Computed values

Crystal  Functional  Remark  Reaction threshold energy from thermochemistry at 0 K [eV]
gas-phase dissociative ionization e⁻ + InMe2(NHtBu) → InMe2 + NHtBu⁺ (rearranged) + 2 e⁻  ωB97M-V//ωB97X-D3(BJ)  not checked against measurements  7.94
gas-phase dissociative electron attachment e⁻ + SnEt2Cl → SnEt2⁻ + Cl  ωB97M-V//ωB97X-D3(BJ)  not checked against measurements  2.29